{"compound": "amorphous indium gallium oxide with an atomic In:Ga ratio of 2:1", "system": "Ga atom (bonded to 5 O; 2.91 Å from the defect) at interstitial H (charge +1; as a hydroxyl; nearest metals In at 2.5 Å, In at 2.7 Å, Ga at 2.7 Å, In at 2.7 Å and In at 2.9 Å)", "method": "LAK on r2SCAN geometries", "remark": "such values missed their lab check; a learned potential made the glass", "⁷¹Ga quadrupolar coupling constant C_Q [MHz]": 15.1}
{"compound": "orthorhombic diantimony triselenide", "space_group": "Pnma", "system": "Au dopant on a Sb site, 4c Wyckoff site, 6 Se neighbors, mean distance 2.95 Å", "method": "DD-RSH-CAM", "remark": "a charge may not be stable", "highest stable defect charge state [e]": 4}
{"compound": "adsorbed SiH₂Cl on NiSi(111) (mixed Ni/Si termination, CO precoverage 8.6 nm⁻²)", "system": "surface cell area 1.16 nm²", "method": "rev-vdW-DF2", "remark": "this method missed its lab check on clean surfaces; the layer rearranges into a higher form than its reference, and a lower one may exist", "formation energy referenced to gas-phase SiH₄, HCl and H₂ [eV]": -1.08, "adsorption energy relative to that on the clean surface (positive = destabilized) [eV]": 0.68}
{"compound": "Si–Ge oxidation by H₂O₂(aq) in SiGe modeled as the SiH₂(GeH₃)-GeH₃ cluster", "system": "no additional explicit waters, 1 M etchant, concerted oxidation", "method": "ωB97M-V/SMD//B3LYP-D4", "remark": "this method missed its lab check; the change with temperature is unreliable; ωB97M-V's barriers for Ge and SiGe are far above those from measured etch rates", "Gibbs free energy barrier at 80 °C (largest rise from the reactants or any preceding minimum) [kJ mol⁻¹]": 171.4, "base-10 logarithm of the per-bond Eyring rate in s⁻¹ at 80 °C and an etchant concentration of 1 mol L⁻¹": -12.5}
{"compound": "bare Ta(110)", "system": "ordered monolayer of the phosphonic acid C6H6F9O3P (R-PO(OH)2 → RPO3H* + ½ H2, R = 1H,1H,2H,2H-perfluorohexyl), 2.61 molecules per nm², 1 per cell", "method": "r2SCAN+rVV10 on rev-vdW-DF2 geometries", "remark": "this kind of calculation missed its lab check; such changes were mostly too negative", "overlayer-induced change in work function ΔW [eV]": -1.06}
{"compound": "Ge(001)-(2×1):Cl", "system": "reaction SiH2Cl2(g) + Cl* → H* + SiHCl3(g) (exchange with a surface group; the two bonds swap partners) at a surface Ge atom, 2.56 nm² surface cell", "method": "RPBE//r2SCAN+rVV10", "remark": "not checked against measurements", "adsorption energy before reaction, E(adsorbed) − E(separated) [eV]": 0.24, "reaction energy after desorption of the gaseous product, relative to the separated reactants [eV]": -0.37, "energy of the adsorbed products relative to the separated reactants, before desorption [eV]": 0.52, "desorption energy of the gas-phase product [eV]": -0.89}
{"compound": "α-quartz SiO2(0001) with 9.7 geminal silanols per nm²", "system": "reaction O-H* + WF6 → O-WF5* + HF (first ligand exchange), 1.44 nm² supercell", "method": "transition-state theory on r2SCAN+rVV10", "remark": "this method missed its lab check on barriers; a lower path may exist", "log10 of the gas-surface reaction rate per available site (s⁻¹) at a reactant partial pressure of 1 Torr and 100 °C": -5.5, "log10 of the gas-surface reaction rate per available site (s⁻¹) at a reactant partial pressure of 1 Torr and 200 °C": -4.3, "log10 of the gas-surface reaction rate per available site (s⁻¹) at a reactant partial pressure of 1 Torr and 300 °C": -3.5, "log10 of the gas-surface reaction rate per available site (s⁻¹) at a reactant partial pressure of 1 Torr and 400 °C": -2.9, "log10 of the rate constant (s⁻¹) for reaction from the adsorbed state at 100 °C": 1.3, "log10 of the rate constant (s⁻¹) for reaction from the adsorbed state at 200 °C": 3.3}
{"compound": "4-layer stack of WSi2N4 in AbBcBbA CaAbAaC AbBcBbA BcCaCcB stacking", "system": "anion positions in capital letters, lowest atomic plane first", "method": "rev-vdW-DF2", "remark": "not checked against measurements", "a (fixed at the monolayer value) [Å]": 2.909, "electrostatic potential jump from the vacuum below to the vacuum above [mV]": 139.8, "P_2D (out of plane, positive upward) [pC/m]": 1.238}
{"compound": "a free-standing (211) film of 5 cation layers cut from antipolar orthorhombic (Pbca) Hf0.5Zr0.5O2", "system": "indexed on a 10.0 × 5.2 × 5.1 Å cell, Hf and Zr in alternate planes, with 4 × (O replaced by NH) on each face per 90 Å² cell", "method": "one-shot HSE06 on r2SCAN+rVV10 orbitals and geometries", "remark": "not checked against measurements; sensitive to the arrangement of H", "ionisation potential shift relative to the clean slab (measured from the bulk valence band maximum, averaged over the two faces) [eV]": -0.93}
{"compound": "hexagonal lanthanum sesquioxide", "system": "Ti dopant on a La site, N↑ − N↓ equivalent to 1 μB at q = 0 and 0 μB at q = -1, higher-lying local minimum at q = 0", "method": "DD-r2SCAN", "remark": "the spin is unsure; a lower electronic state was found", "ΔQ (0/-1) [amu^½ Å]": 7.01, "largest shift in atomic position between the relaxed 0 and -1 charge states [Å]": 0.68}
{"compound": "single H_Al defect 4.0 Å beneath the Al-terminated Al₃Ti(110) surface", "system": "H at the vacancy edge, cost of creating the vacancy included", "method": "rev-vdW-DF2", "remark": "this method missed its lab check on pure metals", "replacement energy of Al by H, with ½ H₂(g) as the H source and solid Al as the Al reservoir [eV]": 1.96}
{"compound": "BPSG with an atomic ratio B:P:Si = 3:2:14 (modeled as Si₂₈B₆P₄O₇₅)", "system": "reaction B-O + CH3OH → B-OCH3 + H-O of one molecule with one B-O bond, attack on B in one BO3 unit, breaking a representative 1.36 Å bond to the O that bridges 1 B and 1 Si at 124°", "method": "rev-vdW-DF2 on r2SCAN+rVV10 geometries", "remark": "the same calculation in r2SCAN+rVV10 missed its lab check on reaction energies; the glass is a bond-switching model", "Δ_rE relative to the infinitely separated molecule and glass, negative if exoergic [eV]": 0.10}
{"compound": "alpha-Al2O3", "space_group": "R-3c", "system": "Cl on O's site next to Ga on Al's site, charge +1", "method": "r²SCAN", "remark": "such values missed their lab check", "O 1s binding energy shift relative to defect-free bulk in the initial-state approximation (single atom 3.6 Å from the defect centre) [eV]": 0.46, "O 1s binding energy shift relative to defect-free bulk in the initial-state approximation (single atom 3.8 Å from the defect centre) [eV]": 0.47, "O 1s binding energy shift relative to defect-free bulk in the initial-state approximation (single atom 3.9 Å from the defect centre) [eV]": 0.61, "O 1s binding energy shift relative to defect-free bulk in the initial-state approximation (single atom 4.7 Å from the defect centre) [eV]": 0.61}
{"compound": "wurtzite aluminium nitride", "space_group": "P6₃mc", "system": "Hf–vacancy complex (Hf_Al–V_N), charge -1, spin 1/2, about C1 symmetry, nucleus: Al with 4 N at 1.87 to 1.90 Å, 5.28 Å from the atom with the most spin", "method": "PBEsol on HSE06 geometries", "quadrupole coupling constant C_Q(²⁷Al) [MHz]": 2.09, "net unpaired spin inside the atomic Voronoi polyhedron [electrons]": 0.011}
{"compound": "HCl* → Cl* + H* on Cl-precovered Ru(0001) (6.9 Cl atoms/nm²)", "system": "surface cell area 1.02 nm²", "method": "r2SCAN+rVV10//rev-vdW-DF2", "remark": "the same calculation in rev-vdW-DF2 missed its lab check on clean surfaces' barriers; the saddle is mainly another motion than the bond's breaking; it binds differently on the clean surface; the clean surface's value is doubtful", "ΔE_TS relative to the clean surface (gas-phase reference for both) [eV]": 0.25}
{"compound": "SiO₂/4H-SiC stack with (0001) and (000-1) interfaces", "system": "C atom (bonded to 4 Si at 1.85 to 2.14 Å; 3.0 Å from the defect's centre; 3.9 Å into the 4H-SiC from the interface at the Si face (0001) of 4H-SiC) at a C vacancy (charge -2; 6.4 Å into the 4H-SiC from the interface at the Si face (0001) of 4H-SiC) in a stack", "method": "r2SCAN ΔSCF on HSE06 geometries", "remark": "atoms' shifts narrowly missed their lab check; one small model of the interface", "C 1s core-level shift relative to the mean binding energy inside defect-free 4H-SiC [eV]": -1.36}
{"compound": "carborundum", "space_group": "P6₃mc", "system": "C knock-on, 4H, one of the inequivalent sites, 4 bonds to Si, 192-atom cell, T = 0 K, recoil ~3° off [0001̄], 3° off the vector to a bonded neighbor, impact parameter b = 0.1 Å for Si lying 1.9 Å ahead, E_PKA = 97.2 eV, single run", "method": "r2SCAN molecular dynamics", "PKA displacement at t = 2.29 fs [Å]": 0.87, "PKA displacement at t = 3.22 fs [Å]": 1.11, "PKA displacement at t = 4.92 fs [Å]": 1.20, "PKA displacement at t = 7.53 fs [Å]": 0.88, "PKA displacement at t = 10.69 fs [Å]": 0.62, "PKA displacement at t = 15.9 fs [Å]": 1.03}
{"compound": "the gas-phase ligand exchange Sn(CH3)4 + BH3 → SnH(CH3)3 + BH2CH3", "method": "PBE0-D3(BJ)//ωB97X-D3(BJ)", "remark": "not checked against measurements", "ΔH‡ (298 K, singlet path, vs. separated reactants) [kJ mol⁻¹]": 4.7}
{"compound": "baddeleyite-type hafnium(IV) oxide", "system": "In–Zr complex (In_Hf–Zr_Hf), charge 0, spin 1/2, about C1 symmetry, nucleus: Zr with 7 O at 2.02 to 2.27 Å, part of the defect, 3.87 Å from the atom with the most spin", "method": "r2SCAN on HSE06 geometries", "C_Q(⁹¹Zr) [MHz]": -27.3, "net unpaired spin inside the atomic Voronoi polyhedron [electrons]": -0.001}
{"compound": "amorphous In-Ga-Zn oxide (In:Ga:Zn = 1:4:1)", "system": "O atom (bonded to 1 In and 3 Ga at 1.84 to 2.50 Å), defect-free, quenched sample 5", "method": "r²SCAN", "remark": "such values missed their lab check; a learned potential made the glass", "¹⁷O quadrupole coupling constant (C_Q) [MHz]": 2.86, "EFG asymmetry parameter η": 0.47}
{"compound": "the reaction HCOOH* → COOH* + H* on Mo(110) precovered with 2.3 (EtCp) per nm²", "system": "1.75 nm² cell", "method": "r2SCAN+rVV10//rev-vdW-DF2", "remark": "the same calculation in rev-vdW-DF2 missed its lab check on clean surfaces' barriers; the barrier may be far too high, as the path may not begin at the reactant's lowest pose", "intrinsic activation energy of the surface step, from the adsorbed reactant [eV]": 0.34, "E_TS − E(separately adsorbed products) [eV]": 0.89}
{"compound": "bare (110) facet of In₀.₅Ga₀.₅As", "system": "etch step (*As)2(*Br)2InBr → the surface without it + InBr3(g) (InBr3 leaving; once the site has reacted with 3 Br2), 1.46 nm² surface cell", "method": "r2SCAN+rVV10", "remark": "the alloy is an ordered stand-in; the saddle covers only part of the step", "r‡(In-As), shorter of two cleaved bonds [Å]": 2.62, "In-As interatomic distance at the saddle point, longer of two bonds the reaction breaks [Å]": 3.31, "r(Br-In) at the TS, bond broken [Å]": 2.81, "r(Br-As) at the TS, bond broken [Å]": 2.74, "lower bound on the imaginary frequency of the first-order saddle point [cm-1]": 59}
{"compound": "O2 adsorbed on Ir(111) precovered with 7.8 Cl per nm²", "system": "1.03 nm² cell", "method": "optB88-vdW//rev-vdW-DF2", "remark": "the same calculation in rev-vdW-DF2 missed its lab check on clean surfaces; the layer rearranges into a higher form than its reference, and a lower one may exist; the search may have missed a lower arrangement of the layer", "surface binding energy of the adsorbate, E_b (negative if bound) [eV]": -0.99, "adsorption energy relative to that on the clean surface (positive = destabilized) [eV]": 0.61}
{"compound": "gas-phase addition MoO2Br2 + SiCl(CH3)3 → MoO(Si(CH3)3(O))Br2Cl", "method": "ωB97M-V//ωB97X-D3(BJ)", "remark": "not checked against measurements", "ΔH‡ (298 K, singlet path, vs. separated reactants) [kJ mol⁻¹]": 87.8}